We ran r²SCAN+rVV10 on a C atom (bonded to O and 2 C; one of 2 alike) of intact adsorbed acetylacetone (enol) on pristine Cu₂O (111) facet (surface coverage 0.81 nm⁻²) (remark: another termination may be more stable; the surface is metastable, as it has a lower form; includes a rearrangement of the slab) and found that its internuclear distance of the carbon-oxygen bond is 1.27 Å, its d_min(C–C) is 1.41 Å, its maximum C–C bond length is 1.49 Å and its height above the topmost non-hydrogen atom of the adsorbate-free surface is 2.2 Å.